Simulation summary

Crystal	Case	Theory	Remark	Result
CHCHCHCHCH(ads) → CHCHCCHCH(ads) + H(ads) on the Rh(100) surface	-	harmonic transition-state theory on optB88-vdW//rev-vdW-DF2	the same calculation in rev-vdW-DF2 missed its lab check on barriers	log10 of the forward rate constant in s⁻¹ (200 °C) 12.1; log10 of the forward rate constant in s⁻¹ (300 °C) 12.3; log10 of the forward rate constant in s⁻¹ (400 °C) 12.5; log10 of the backward rate constant in s⁻¹ (300 °C, per site at unit coverages) 7.5
reaction Cu(CH3)* → Cu* + CH3* on Al/Cu-terminated θ-CuAl2(101)	-	harmonic transition-state theory on rev-vdW-DF2	this method missed its lab check on barriers	log10 of the forward rate constant in s⁻¹ (200 °C) 12.4; log10 of the forward rate constant in s⁻¹ (300 °C) 12.5; log10 of the forward rate constant in s⁻¹ (400 °C) 12.5; log10 of the backward rate constant in s⁻¹ (300 °C, per site at unit coverages) 9.9
cyclo[C(CH2CH2)CHCHCHCH]_ad + O_ad → cyclo[C(CH2CH)CHCHCHCH]_ad + OH_ad on the (100) surface of Ir	-	harmonic transition-state theory on RPBE//rev-vdW-DF2	a lower minimum lies just before the saddle	log10 of the forward rate constant in s⁻¹ (200 °C, per site at unit coverages) 5.7; log10 of the forward rate constant in s⁻¹ (300 °C, per site at unit coverages) 6.9; log10 of the forward rate constant in s⁻¹ (400 °C, per site at unit coverages) 7.7
the reaction Mo((CH3)3CN)2(N(CH3)2)2* → Mo((CH3)3CN)(N(CH3)2)2* + (CH3)3CN* on Mo(321) precovered with 1.8 (CH3)3CN per nm²	1.67 nm² cell	harmonic transition-state theory on optB88-vdW//rev-vdW-DF2	the same calculation in rev-vdW-DF2 missed its lab check on clean surfaces' barriers; it may split as it lands; may be too fast, as any rise to the separated fragments isn't counted	log10 of the forward rate constant in s⁻¹ (200 °C) 6.0; log10 of the forward rate constant in s⁻¹ (300 °C) 7.0; log10 of the forward rate constant in s⁻¹ (400 °C) 7.7